{"compound": "MgPrSn (210) surface", "space_group": "Pnma", "method": "RPBE", "N adsorption energy (RPBE) [eV]": -0.49}
{"compound": "CeCo₂GeSi (001) surface", "space_group": "I4mm", "method": "RPBE", "N adsorption energy (RPBE) [eV]": -1.14}